Computed values

Formula, Space group, Functional, Remark, Result
ordered Mg0.5Hg0.5O, R-3m, PBEsol, -, hole conductivity effective mass (directional harmonic mean) 1.302 m0; polycrystalline shear modulus in the Voigt-Reuss-Hill approximation 27.91 GPa; Young's modulus (Voigt–Reuss–Hill average) 76.89 GPa; elastic stiffness c11 145.9 GPa; elastic stiffness c12 49.40 GPa
RbBeP, P63/mmc, PBEsol, -, hole conductivity effective mass (directional harmonic mean) 0.403 m0; polycrystalline shear modulus in the Voigt-Reuss-Hill approximation 34.67 GPa; Young's modulus (Voigt–Reuss–Hill average) 83.26 GPa; elastic stiffness c11 124.9 GPa; elastic stiffness c12 29.24 GPa
CsKTe, R-3m, PBEsol, doubtful, hole conductivity effective mass (directional harmonic mean) 3.361 m0
Zn2SnGeAs4, I-4, HLE16, -, hole conductivity effective mass (directional harmonic mean) 0.121 m0
SrCaZrPbO6, R3, PBEsol, doubtful, hole conductivity effective mass (directional harmonic mean) 2.140 m0
NaTlCdTe2, C2/m, PBEsol, -, hole conductivity effective mass (directional harmonic mean) 0.644 m0; polycrystalline shear modulus in the Voigt-Reuss-Hill approximation 9.90 GPa; Young's modulus (Voigt–Reuss–Hill average) 25.96 GPa; νH 0.311; aggregate compressional wave velocity VP 2.424 km s⁻¹
InGaAlBAs3N, P1, PBEsol, doubtful, hole conductivity effective mass (directional harmonic mean) 0.277 m0
HgInF5, Cmcm, PBEsol, doubtful, hole conductivity effective mass (directional harmonic mean) 2.992 m0
ordered AgTe0.25S1.75, P1, PBEsol+D3(BJ), doubtful, hole conductivity effective mass (directional harmonic mean) 0.705 m0
Sc2ZnSiO6, R3, HLE16, -, hole conductivity effective mass (directional harmonic mean) 2.041 m0
Na4BaP2, R-3m, PBEsol, -, hole conductivity effective mass (directional harmonic mean) 0.713 m0; polycrystalline shear modulus in the Voigt-Reuss-Hill approximation 19.07 GPa; Young's modulus (Voigt–Reuss–Hill average) 47.45 GPa; elastic stiffness c11 64.92 GPa; elastic stiffness c12 22.85 GPa
MgBeZn2S4, P3m1, MS1, -, hole conductivity effective mass (directional harmonic mean) 0.621 m0